Relaxed structures from a DFT study of these cases:
- C on O's site with added H near the interface of amorphous Al2O3 on amorphous InGaZn4O7
- C on O's site near the interface of amorphous Al2O3 on amorphous InGaZn4O7

They can include metastable forms and reference structures, such as a clean host or a free molecule. Learned potentials proposed many of the starting structures, and made any amorphous part.

A periodic cell (Al52CGa11In11O154Zn44, charge +3, net moment 1 μB), relaxed in HSE06:
273
Lattice="11 0 0 0 11 0 0 0 25.5228" pbc="T T T"
O 2.197 0.247 0
Zn 0.535 1.235 0.076
O 5.495 3.743 0.145
Zn 3.558 4.188 0.141
O 8.63 7.775 0.247
Al 10.633 4.522 0.29
Ga 6.659 0.465 0.483
Zn 10.618 7.856 0.5
Zn 5.194 8.758 0.45
In 7.573 5.851 0.64
O 3.282 8.756 0.692
O 7.048 9.706 0.652
O 3.115 5.687 1.25
Zn 8.674 2.205 1.363
O 6.032 7.243 1.425
O 3.982 1.824 1.646
O 10.47 1.453 1.765
O 7.791 3.834 1.987
O 6.881 1.292 2.111
O 10.872 4.402 2.083
In 5.762 3.119 2.229
Zn 1.361 5.8 2.151
O 0.771 7.654 2.247
In 7.811 8.4 2.216
Zn 4.532 6.47 2.342
Zn 2.395 8.786 2.445
O 8.464 6.44 2.527
Zn 10.732 10.799 2.716
Ga 3.092 0.891 2.964
O 1.739 10.582 3.006
Zn 0.406 2.696 3.082
O 9.577 9.263 3.175
O 4.959 4.814 3.281
In 9.037 4.697 3.441
O 3.865 7.894 3.564
Zn 6.439 0.51 3.806
O 2.232 2.355 3.78
Zn 10.647 7.716 3.832
O 7.057 9.507 3.818
O 4.452 10.932 3.8
O 2.01 5.476 4.254
Zn 5.189 9.09 4.314
O 5.372 2.386 4.456
O 10.283 3.331 4.641
In 3.462 3.872 4.582
O 10.398 0.267 4.678
Zn 5.92 5.671 4.765
Ga 8.81 10.066 4.761
Zn 2.666 7.247 4.921
O 9.908 6.218 4.968
Zn 1.168 10.422 5.01
O 7.623 4.595 5.09
O 1.02 8.422 5.13
O 7.757 0.53 5.362
Zn 4.36 0.873 5.526
In 0.471 4.846 5.559
Zn 9.557 1.718 5.777
O 6.806 7.067 5.751
O 4.766 4.614 6.039
Ga 8.355 6.109 6.04
O 2.556 0.205 6.205
In 6.502 3.14 6.166
O 5.288 9.665 6.184
O 1.943 3.637 6.54
C 9.498 9.188 6.564
O 3.09 7.881 6.783
Zn 6.706 10.901 6.923
Zn 1.718 1.744 6.984
O 5.424 1.466 7.103
O 10.592 9.667 7.089
In 1.016 7.997 7.209
Zn 6.085 8.155 7.187
O 8.945 8.246 7.184
Zn 3.611 9.769 7.165
O 8.244 2.41 7.261
O 10.847 1.587 7.422
O 0.742 5.958 7.369
O 8.677 5.556 7.752
Zn 4.654 4.892 7.913
O 6.285 4.037 8.327
Zn 9.759 2.891 8.41
Ga 1.813 4.15 8.354
O 6.873 9.611 8.44
O 5.371 6.853 8.543
Zn 3.414 7.091 8.539
Zn 10.979 0.157 8.641
Zn 4.208 1.403 8.643
Zn 10.282 5.846 8.699
Zn 7.013 2.335 8.835
O 2.537 2.403 8.896
Zn 7.14 5.655 8.909
O 3.961 10.463 8.935
O 3.148 5.204 9.087
O 0.128 4.072 9.226
O 1.921 8.147 9.248
In 8.495 8.699 9.414
O 9.569 10.42 9.734
O 5.713 1.462 10.003
O 10.22 7.322 9.967
O 8.623 2.285 10.148
Zn 5.705 10.286 10.05
O 1.181 0.133 10.159
O 7.514 7.059 10.302
Zn 5.573 7.319 10.482
In 2.807 9.765 10.58
Ga 0.932 7.407 10.674
Ga 8.555 0.536 10.87
In 2.148 1.868 10.958
Zn 0.31 4.43 11.231
Zn 3.406 5.183 11.227
O 4.638 8.861 11.164
O 7.283 10.296 11.246
Ga 5.371 2.54 11.442
O 6.561 3.984 11.409
O 1.569 5.869 11.421
Zn 10.856 10.2 11.429
Ga 8.32 3.583 11.476
O 3.701 3.287 11.599
O 9.481 4.978 11.689
O 3.431 0.408 11.778
Zn 8.855 6.944 11.769
O 1.188 8.837 11.804
O 4.902 6.213 11.985
O 0.645 2.747 12.115
O 9.735 0.506 12.258
O 9.428 8.638 12.56
Zn 6.38 5.362 12.89
Zn 4.68 7.955 12.993
Zn 7.798 9.635 13.049
O 5.623 1.623 13.122
O 8.393 2.614 13.054
Ga 10.187 2.051 13.22
Al 4.083 0.588 13.386
O 8.009 6.258 13.622
Zn 0.105 8.51 13.553
Zn 9.724 5.367 13.809
O 2.984 7.606 13.932
Zn 4.234 3.346 14.063
O 6.353 8.366 14.073
O 3.163 1.739 14.23
Ga 6.992 2.382 14.24
Zn 1.542 2.748 14.173
O 2.641 4.507 14.279
O 0.302 6.664 14.285
O 4.223 10.038 14.287
O 10.485 3.755 14.394
O 6.107 4.073 14.373
Al 2.117 6.182 14.447
O 0.212 1.291 14.456
O 7.195 10.684 14.6
O 1.188 9.672 14.702
Al 7.541 7.345 15.013
Al 2.821 9.049 14.952
Al 5.771 9.793 15.262
Al 0.32 10.983 15.54
O 7.733 1.883 15.841
O 9.063 7.787 15.866
O 9.663 10.422 15.949
Al 8.077 0.176 16.029
Al 10.721 3.766 16.135
Al 5.842 4.785 16.106
O 4.239 5.651 16.055
Al 0.093 6.764 16.127
O 4.538 3.212 16.188
O 1.775 6.061 16.204
O 6.696 6.396 16.193
O 1.454 3.233 16.294
Al 2.957 4.317 16.265
O 5.319 0.154 16.564
O 10.068 5.407 16.591
O 3.137 8.587 16.578
O 6.386 8.897 16.684
O 0.902 0.478 17.038
O 7.357 4.173 16.989
Al 9.696 8.988 16.996
O 0.312 8.256 17.075
Al 4.813 1.756 17.165
O 9.805 2.874 17.264
Al 3.443 6.375 17.522
Al 1.571 1.939 17.567
Al 7.92 2.548 17.578
Al 8.544 5.33 17.588
Al 6.365 7.432 17.796
Al 1.917 8.692 17.84
O 7.706 10.985 17.762
O 3.252 1.51 17.971
O 3.042 4.644 18.024
Al 6.055 10.221 18.002
O 6.135 2.349 18.235
O 4.996 6.487 18.461
O 7.744 6.578 18.552
O 2.403 7.223 18.642
O 9.454 9.423 18.693
O 2.187 10.043 18.891
O 1.048 2.884 18.957
O 8.761 1.881 19.112
Al 10.168 3.05 19.14
O 9.135 4.552 19.124
O 5.902 8.773 19.064
O 5.081 0.124 19.34
Al 8.916 0.121 19.271
Al 3.315 0.331 19.302
Al 2.465 4.111 19.584
Al 5.713 3.081 19.765
O 6.425 4.677 20.09
O 1.096 5.274 20.073
Al 5.16 5.905 20.129
Al 9.969 8.49 20.088
O 3.916 3.053 20.165
Al 8.144 5.608 20.176
O 0.694 8.386 20.163
O 10.655 0.234 20.295
Al 1.963 6.943 20.341
O 9.283 6.984 20.477
Al 1.159 10.122 20.456
Al 4.994 8.617 20.583
O 7.74 10.762 20.573
O 3.538 5.544 20.672
O 2.433 0.403 20.834
Al 6.103 0.314 20.9
O 10.49 3.032 20.974
O 3.27 8.299 20.977
O 5.903 2.042 21.177
O 5.775 7.138 21.264
Al 0.5 4.391 21.449
Al 10.72 1.423 21.68
O 9.499 9.152 21.676
O 5.264 9.954 21.662
Al 4.277 2.576 21.892
O 2.105 3.758 22.046
O 8.342 5.524 22.03
O 1.79 6.605 22.156
Al 9.014 7.268 22.218
Al 8.404 10.464 22.245
O 0.964 9.99 22.383
O 9.211 1.113 22.524
Al 3.217 5.29 22.505
Al 2.339 0.276 22.611
Al 2.861 8.097 22.71
O 3.951 1.112 22.826
O 4.666 4.061 22.834
O 6.817 0.294 22.971
O 1.04 1.56 22.951
O 10.746 4.806 23.001
Al 5.951 7.225 23.147
O 7.637 7.863 23.089
Al 8.919 4.55 23.335
O 4.126 6.855 23.303
O 10.411 7.463 23.314
O 7.513 3.36 23.387
Al 10.607 9.271 23.409
Al 5.067 10.505 23.393
Al 7.863 1.644 23.522
O 3.249 9.803 23.489
Al 0.781 6.337 23.737
Al 1.592 3.226 23.759
O 8.961 9.936 23.911
Al 6.008 4.179 24.013
O 2.273 5.072 24.104
O 5.781 8.866 24.117
O 1.869 7.851 24.216
O 6.44 5.853 24.266
Al 7.75 8.855 24.609
O 2.945 2.664 24.753
Al 2.114 9.505 25.019
O 5.059 0.334 25.092
O 0.333 3.099 25.061
O 9.023 4.72 25.104
O 0.293 9.539 25.119
O 8.003 1.434 25.239
Zn 3.147 6.79 25.194
Al 3.625 1.281 25.509
O 0.341 6.082 25.502

A periodic cell (Al52Ga11In11O155Zn44), relaxed in r2SCAN:
273
Lattice="11 0 0 0 11 0 0 0 25.5228" pbc="T T T"
Zn 3.55 4.374 0.039
O 5.492 3.883 0.12
Zn 0.531 1.308 0.171
O 8.557 7.757 0.199
Al 10.671 4.583 0.318
Zn 2.337 6.904 0.261
Ga 6.648 0.51 0.41
Zn 5.056 8.638 0.361
Zn 10.526 7.888 0.509
In 7.555 5.831 0.65
O 7.003 9.74 0.59
O 3.165 8.816 0.732
Zn 8.606 2.325 1.345
O 3.02 5.599 1.442
O 5.98 7.235 1.445
O 3.944 1.829 1.643
O 10.375 1.528 1.762
O 6.842 1.409 2
O 7.74 4.005 1.976
O 10.81 4.463 2.111
In 5.675 3.254 2.221
O 0.761 7.595 2.168
In 7.678 8.448 2.154
Zn 1.327 5.704 2.525
Zn 4.474 6.497 2.453
Zn 2.252 8.911 2.534
O 8.639 6.613 2.643
O 1.59 10.707 2.77
Zn 10.684 10.868 2.757
Ga 2.922 0.977 2.957
O 9.468 9.313 3.022
Zn 0.318 2.734 3.091
O 5 4.928 3.441
Zn 6.051 0.617 3.549
In 8.956 4.739 3.578
O 3.701 7.938 3.565
O 2.155 2.493 3.71
Zn 10.385 7.586 3.652
O 6.883 9.797 3.718
O 4.231 10.905 3.733
O 5.442 2.377 4.276
O 1.954 5.478 4.386
Zn 5.009 9.11 4.359
Ga 8.609 10.101 4.498
O 10.068 0.274 4.708
O 10.229 3.244 4.689
In 3.437 3.879 4.692
Zn 2.468 7.335 4.947
Zn 5.992 5.726 4.986
O 0.676 8.414 4.963
O 9.94 6.089 5.08
O 7.655 4.568 5.271
Zn 4.202 0.526 5.601
Zn 0.663 10.336 5.561
In 0.449 4.694 5.698
O 2.349 0.283 6.046
Zn 9.571 1.742 5.958
In 6.38 3.052 6.102
O 4.781 4.578 6.138
O 6.944 6.967 6.115
O 5.059 9.669 6.199
O 8.079 9.734 6.202
Ga 8.537 6.002 6.408
O 2.03 3.548 6.551
O 2.736 7.832 6.78
O 7.831 1.684 6.911
O 5.191 1.437 6.969
In 0.461 7.814 7.003
Zn 6.613 10.921 7.033
Zn 1.678 1.703 7.104
O 9.265 9.963 7.069
Zn 5.88 8.201 7.221
Zn 2.968 9.731 7.332
O 0.89 5.76 7.514
O 0.879 9.744 7.545
O 10.764 1.676 7.564
O 9.486 7.258 7.595
O 9.008 4.738 7.956
Zn 4.817 4.96 8.031
O 6.427 3.973 8.297
Ga 1.908 4.154 8.387
Zn 3.221 6.991 8.424
O 5.208 6.882 8.507
O 6.688 9.595 8.533
Zn 10.982 0.016 8.647
Zn 4.165 1.327 8.6
Zn 9.918 3.057 8.595
Zn 7.108 2.215 8.728
In 8.566 8.729 8.759
O 2.546 2.351 8.894
Zn 10.392 5.829 8.89
O 3.87 10.426 8.909
Zn 7.43 5.417 9.046
O 3.246 5.118 9.211
O 0.4 4.032 9.512
O 2.292 7.899 9.782
O 9.565 10.242 9.813
O 5.702 1.458 9.886
O 8.669 2.235 10.04
O 7.634 7.055 10.059
Zn 5.719 10.318 10.12
O 1.177 0.119 10.246
Zn 5.651 7.391 10.335
O 10.511 7.057 10.36
In 2.85 9.74 10.639
Ga 8.621 0.482 10.854
In 2.131 1.854 10.939
Ga 1.161 7.324 11.071
Zn 3.537 5.145 11.221
O 4.791 8.909 11.214
O 6.591 3.924 11.329
Ga 5.397 2.462 11.381
Ga 8.351 3.494 11.417
Zn 0.41 4.487 11.421
Zn 10.86 10.106 11.415
O 7.146 10.652 11.438
O 3.75 3.245 11.641
Zn 8.93 7.097 11.588
O 9.493 4.882 11.658
O 3.485 0.427 11.791
O 5.015 6.23 11.876
O 1.758 5.818 12.049
O 1.214 8.89 12.042
O 9.86 0.56 12.19
O 0.76 2.76 12.238
O 9.352 8.728 12.61
Zn 6.446 5.343 12.779
Zn 4.734 7.915 12.936
O 8.399 2.541 13.005
Zn 7.722 9.69 13.01
O 5.609 1.647 13.137
Ga 10.223 2.068 13.216
Al 4.096 0.562 13.41
O 8.007 6.314 13.496
Zn 10.977 8.632 13.644
Zn 9.673 5.385 13.671
O 3.02 7.565 13.846
Zn 4.285 3.301 13.977
Al 2.012 6.107 13.997
Zn 1.626 2.691 14.15
O 6.355 8.393 14.061
Ga 7.016 2.384 14.205
O 2.717 4.458 14.212
O 0.201 6.706 14.161
O 10.418 3.793 14.343
O 6.183 4.101 14.311
O 4.216 10.005 14.305
O 3.215 1.665 14.359
O 0.208 1.323 14.508
O 7.187 10.72 14.608
O 1.216 9.651 14.812
Al 7.577 7.359 14.907
Al 2.843 8.946 14.915
Al 5.774 9.804 15.237
Al 0.358 0.011 15.575
O 7.771 1.912 15.817
O 9.064 7.845 15.783
O 1.791 6.045 15.931
O 9.694 10.443 15.949
Al 8.11 0.203 16.004
Al 5.875 4.815 16.028
O 4.324 5.731 15.974
Al 0.155 6.753 16.002
O 4.591 3.283 16.123
Al 10.723 3.804 16.063
Al 2.948 4.467 16.11
O 1.461 3.288 16.221
O 6.806 6.414 16.156
O 5.304 0.186 16.541
O 10.09 5.451 16.549
O 3.172 8.444 16.563
O 6.363 8.931 16.669
O 7.369 4.2 16.964
O 0.322 8.218 17.04
Al 9.716 8.977 16.951
O 0.889 0.538 17.086
Al 4.815 1.817 17.079
O 9.83 2.906 17.219
Al 3.499 6.519 17.381
Al 1.597 2.022 17.5
Al 7.936 2.586 17.537
Al 8.545 5.395 17.51
O 7.712 0.012 17.735
Al 6.406 7.48 17.751
Al 1.913 8.679 17.81
O 3.266 1.562 17.916
O 3.042 4.752 17.893
Al 6.052 10.268 17.969
O 6.145 2.36 18.188
O 5.02 6.558 18.395
O 7.774 6.632 18.521
O 2.406 7.216 18.597
O 9.467 9.441 18.648
O 2.216 10.05 18.831
O 1.079 2.961 18.897
O 5.946 8.828 19.042
O 8.776 1.919 19.075
Al 10.189 3.098 19.077
O 9.15 4.595 19.064
Al 8.922 0.153 19.226
Al 3.309 0.374 19.241
O 5.07 0.155 19.32
Al 2.493 4.202 19.452
Al 5.718 3.111 19.706
O 6.442 4.706 20.025
O 1.117 5.307 20.038
Al 5.179 5.946 20.049
Al 9.989 8.517 20.044
O 3.918 3.114 20.078
Al 8.164 5.642 20.124
O 0.716 8.422 20.13
O 10.661 0.26 20.242
Al 2.007 6.971 20.306
O 9.32 7.005 20.436
Al 1.17 10.155 20.412
Al 5.021 8.651 20.541
O 7.739 10.81 20.537
O 3.556 5.589 20.601
O 2.425 0.435 20.786
Al 6.092 0.357 20.862
O 10.515 3.051 20.915
O 3.293 8.338 20.943
O 5.887 2.086 21.133
O 5.846 7.168 21.162
Al 0.56 4.378 21.401
Al 10.727 1.446 21.639
O 9.501 9.189 21.627
O 5.288 9.979 21.639
Al 4.227 2.642 21.828
O 2.177 3.777 22.026
O 8.356 5.561 21.995
O 1.816 6.639 22.111
Al 9.011 7.309 22.165
Al 8.391 10.485 22.211
O 0.928 10.074 22.365
O 9.214 1.135 22.48
Al 3.272 5.347 22.484
Al 2.323 0.33 22.588
Al 2.956 8.077 22.712
O 3.942 1.153 22.75
O 4.701 4.102 22.776
O 1.04 1.639 22.901
O 10.779 4.821 22.944
O 6.816 0.334 22.951
O 7.624 7.939 23.003
O 4.197 6.843 23.133
Al 5.962 7.232 23.067
Al 8.944 4.598 23.311
O 10.413 7.491 23.257
O 7.535 3.405 23.354
Al 10.596 9.305 23.384
O 3.255 9.826 23.444
Al 5.048 10.55 23.358
Al 7.876 1.686 23.484
Al 0.796 6.368 23.639
Al 1.624 3.272 23.752
O 8.944 9.952 23.884
Al 6.022 4.236 23.966
O 2.275 5.112 24.076
O 5.753 8.872 24.09
O 6.512 5.897 24.198
O 1.912 7.867 24.183
Al 7.701 8.879 24.564
O 3.018 2.75 24.712
O 5.034 0.395 25.034
Al 2.092 9.559 24.968
O 0.393 3.163 25.092
O 9.071 4.76 25.086
O 0.273 9.517 25.096
O 8.023 1.483 25.2
O 2.159 0.331 25.346
O 0.361 6.151 25.428
Al 3.608 1.345 25.499

A periodic cell (Al52CGa11HIn11O154Zn44, charge -1), relaxed in r2SCAN:
274
Lattice="11 0 0 0 11 0 0 0 25.5228" pbc="T T T"
Al 3.613 1.355 0.021
Zn 3.533 4.417 0.063
O 8.534 7.735 0.124
Zn 0.549 1.336 0.187
O 5.504 3.913 0.155
Al 10.668 4.583 0.349
Zn 5.05 8.617 0.347
Zn 2.155 6.998 0.423
Ga 6.63 0.482 0.504
Zn 10.468 7.932 0.509
O 6.973 9.714 0.53
In 7.539 5.798 0.666
O 3.178 8.853 0.774
Zn 8.619 2.279 1.412
O 2.923 5.609 1.44
O 5.947 7.188 1.389
O 3.956 1.845 1.685
O 10.426 1.559 1.8
O 6.859 1.349 2.104
O 7.78 3.945 2.059
O 10.849 4.454 2.135
O 0.83 7.607 2.117
In 7.704 8.434 2.076
In 5.719 3.187 2.235
Zn 4.4 6.528 2.364
O 8.579 6.566 2.501
Zn 2.328 8.897 2.63
Zn 1.303 5.715 2.664
O 9.519 9.423 2.729
Zn 10.766 10.879 2.745
O 1.685 10.689 2.914
Ga 3.039 0.943 3.04
Zn 0.33 2.744 3.155
O 4.835 4.848 3.239
O 6.888 9.642 3.538
In 9.001 4.818 3.612
Zn 10.414 7.761 3.6
O 3.748 7.921 3.608
O 2.162 2.418 3.799
O 4.373 0.008 3.874
Zn 6.271 0.654 3.858
O 5.521 2.546 4.359
Zn 5.234 8.987 4.399
Ga 8.607 10.038 4.428
O 2.067 5.418 4.457
In 3.485 3.786 4.65
O 10.26 0.114 4.734
O 10.204 3.244 4.721
Zn 5.701 5.719 4.714
O 10.243 6.104 4.792
O 0.9 8.347 4.916
Zn 2.577 7.292 5.077
O 7.548 5.079 5.177
O 8.967 8.403 5.177
O 7.686 0.423 5.312
O 6.146 7.4 5.442
Zn 0.879 10.248 5.389
In 0.472 4.721 5.726
Zn 4.254 0.463 5.767
Zn 9.441 1.588 5.833
Ga 7.906 6.94 5.832
O 4.693 4.65 6.085
O 2.398 0.182 6.218
In 6.477 3.282 6.162
O 5.171 9.78 6.202
In 10.635 7.789 6.609
O 1.915 3.507 6.671
O 3.213 7.762 6.846
Zn 6.693 10.858 6.917
O 5.394 1.501 7.02
Zn 1.538 1.616 7.079
O 8.186 2.443 7.114
Zn 5.22 8.147 7.189
O 0.637 9.473 7.416
O 0.677 6.004 7.483
Zn 2.671 9.578 7.486
O 10.698 1.471 7.586
C 8.767 7.022 7.563
H 9.131 6.024 7.808
Zn 4.753 5.159 7.957
O 6.337 4.103 8.221
Zn 2.37 6.767 8.249
Zn 9.671 2.837 8.502
Ga 2.063 3.827 8.521
O 5.579 6.84 8.53
O 6.876 9.853 8.534
Zn 4.268 1.131 8.558
Zn 10.994 10.817 8.646
Zn 6.977 2.348 8.767
O 2.624 2.097 8.896
Zn 7.357 5.689 8.875
O 3.843 10.263 8.89
O 3.205 5.113 9.136
Zn 10.528 5.593 9.144
In 8.363 8.509 9.081
O 8.907 4.476 9.334
O 0.561 3.91 9.561
O 9.532 10.114 9.782
O 5.684 1.417 9.933
O 2.422 7.724 9.878
O 8.559 2.038 10.057
Zn 5.768 10.272 10.13
O 1.186 10.968 10.224
O 10.543 7.076 10.355
Zn 5.54 7.322 10.395
O 7.538 7.092 10.463
In 2.883 9.636 10.686
Ga 8.584 0.382 10.853
In 2.141 1.718 10.956
Ga 8.468 3.672 11.088
Ga 1.177 7.272 11.126
Zn 3.526 5.117 11.204
O 6.643 3.916 11.333
O 4.803 8.887 11.265
Ga 5.434 2.494 11.386
Zn 10.822 9.984 11.412
Zn 0.486 4.395 11.506
O 7.165 10.485 11.478
O 3.733 3.204 11.557
Zn 9.021 6.967 11.724
O 3.482 0.345 11.822
O 9.646 4.912 11.854
O 4.97 6.167 11.945
O 1.784 5.774 12.104
O 1.252 8.845 12.073
O 9.841 0.449 12.19
O 0.782 2.642 12.237
Zn 6.508 5.322 12.746
O 9.434 8.657 12.672
O 8.466 2.632 12.878
Zn 4.763 7.865 12.984
Zn 7.78 9.585 13.049
O 5.639 1.652 13.133
Ga 10.198 1.994 13.162
Al 4.138 0.543 13.417
O 8.024 6.247 13.607
Zn 0.046 8.594 13.704
Zn 9.68 5.3 13.798
O 3.044 7.541 13.896
Zn 4.318 3.271 14.019
Al 2.049 6.074 14.046
Ga 7.124 2.436 14.108
O 6.361 8.332 14.112
Zn 1.604 2.656 14.176
O 0.255 6.675 14.241
O 3.225 1.649 14.339
O 6.198 4.09 14.319
O 2.737 4.42 14.256
O 4.25 9.99 14.328
O 10.521 3.742 14.399
O 0.186 1.272 14.485
O 7.225 10.647 14.62
O 1.26 9.641 14.849
Al 2.881 8.936 14.947
Al 7.585 7.316 14.97
Al 5.805 9.769 15.257
Al 0.375 10.996 15.584
O 7.807 1.903 15.762
O 9.055 7.816 15.849
Al 8.144 0.196 15.982
Al 5.903 4.78 16.041
O 4.355 5.695 16.009
O 1.852 6.021 16.012
O 9.72 10.415 15.964
O 4.601 3.251 16.144
Al 10.759 3.767 16.114
Al 0.209 6.71 16.066
Al 2.987 4.417 16.153
O 6.828 6.378 16.23
O 1.495 3.253 16.269
O 5.326 0.162 16.555
O 10.119 5.42 16.597
O 3.197 8.433 16.596
O 6.377 8.908 16.704
O 7.4 4.161 16.972
Al 9.734 8.959 16.974
O 0.902 0.523 17.098
Al 4.832 1.786 17.092
O 0.341 8.199 17.071
O 9.851 2.859 17.249
Al 3.493 6.49 17.395
Al 1.611 1.996 17.544
Al 7.955 2.539 17.527
Al 8.54 5.387 17.528
O 7.738 0.031 17.725
Al 6.409 7.465 17.794
Al 1.933 8.666 17.836
O 3.284 1.538 17.938
O 3.074 4.717 17.938
Al 6.08 10.257 17.982
O 6.159 2.34 18.194
O 5.01 6.563 18.428
O 7.772 6.61 18.568
O 2.412 7.197 18.622
O 9.473 9.433 18.667
O 1.087 2.94 18.936
O 2.233 10.04 18.854
O 8.771 1.913 19.104
Al 10.188 3.081 19.106
O 9.16 4.583 19.083
O 5.969 8.828 19.075
Al 8.938 0.149 19.24
O 5.092 0.149 19.329
Al 3.332 0.358 19.265
Al 2.5 4.187 19.496
Al 5.73 3.091 19.712
O 6.44 4.688 20.04
O 3.931 3.091 20.102
O 1.115 5.301 20.061
Al 8.173 5.625 20.146
Al 5.174 5.925 20.066
O 0.725 8.42 20.141
Al 9.998 8.503 20.059
O 10.67 0.265 20.257
Al 2.01 6.963 20.332
Al 1.176 10.153 20.429
O 9.342 6.987 20.457
O 7.749 10.803 20.547
O 3.553 5.568 20.626
Al 5.024 8.639 20.563
O 2.439 0.43 20.802
Al 6.105 0.344 20.877
O 10.511 3.043 20.943
O 3.297 8.327 20.976
O 5.904 2.072 21.146
O 5.839 7.15 21.173
Al 0.547 4.38 21.425
O 9.513 9.19 21.63
O 5.278 9.983 21.65
Al 10.732 1.441 21.669
Al 4.255 2.625 21.845
O 2.164 3.771 22.034
O 8.353 5.549 22.014
O 1.815 6.639 22.137
Al 9.02 7.298 22.18
Al 8.4 10.48 22.218
O 0.931 10.079 22.367
O 9.219 1.13 22.515
Al 3.263 5.331 22.507
Al 2.333 0.324 22.6
O 3.951 1.148 22.773
O 4.698 4.082 22.801
Al 2.962 8.059 22.753
O 1.053 1.63 22.93
O 6.823 0.318 22.969
O 10.761 4.825 22.961
O 7.613 7.952 22.967
O 4.198 6.814 23.148
Al 5.961 7.212 23.065
Al 8.931 4.587 23.342
O 10.424 7.496 23.26
O 7.531 3.376 23.384
Al 10.605 9.305 23.387
Al 5.052 10.55 23.38
Al 7.88 1.658 23.541
O 3.246 9.833 23.472
Al 0.801 6.364 23.67
Al 1.636 3.275 23.774
O 8.951 9.946 23.884
Al 6.021 4.222 23.988
O 2.252 5.093 24.084
O 5.727 8.853 24.064
O 6.538 5.878 24.179
O 1.926 7.858 24.228
Al 7.684 8.88 24.532
O 3.026 2.759 24.752
Al 2.103 9.567 25.002
O 5.038 0.41 25.065
O 0.39 3.17 25.099
O 9.056 4.717 25.122
O 0.282 9.531 25.094
O 7.996 1.465 25.263
O 2.164 0.337 25.415
O 0.3 6.163 25.431
